First-principles data

compound, space group, theory, remark, energy of formation [eV per atom]
ZrTaS4, "Cm, #8", r2SCAN-L, doubtful: it includes the strain energy of another functional's geometry, -1.32
CsRbAs2F8, C2, LDA, -, -2.51
MnGaAl2, "I4/mmm, #139", HSE06, doubtful, -0.08
Rb2Na2SeTe, "P4mm, #99", PBEsol, -, -1.03